Computed values

Q: What does ωB97M-V//ωB97X-D3(BJ) give for gaseous Ti(GeH3)Cl3 (name: trichloro(germyl)titanium)?
A: The Ti 3d share of the extra electron's orbital in the relaxed anion is 81 %, the Cl 3p share of the extra electron's orbital in the relaxed anion is 12 %, the share of the extra electron's orbital in the relaxed anion that lies outside the free atoms' occupied shells is 7 % and the root-mean-square radius of the extra electron's orbital in the relaxed anion is 1.2 Å.